First-principles data

| Formula | Symmetry | Case | Theory | Lattice parameter a [Å] | c-axis length [Å] | Mean dopant-site bond length (CN = 12) [Å] | per-atom volume change ΔV/V_0 [%] |
|---|---|---|---|---|---|---|---|
| KLi2LuSb2 | P-3m1 | Hf atom occupying a Lu lattice site, 1 in 4 | r2SCAN | 4.607 | 8.587 | 3.142 | -1.627 |